First-principles data

The band of the Si-O stretch of O bonded to Al and Si (mixed with the bend of OH bonded to Al and Si; one mode per cell) at the reacting site after the step O-SiMe3* + AlMe2(OiPr) → O-AlMe(OiPr)* + SiMe4 (earlier: SiMe3(NMe2) binds at O-H and loses NMe2 as HNMe2) on α-cristobalite SiO2(101) with 4.9 single silanols per nm² (1.6 nm² cell) was studied in r2SCAN+rVV10 (remark: the product may have lower forms), where its mean length of the stretching bonds equals 1.587 Å, its Cartesian force constant between the bond's two atoms (along the bond) equals 32.2 eV/Å² and its share of the named motion in the band equals 42 %.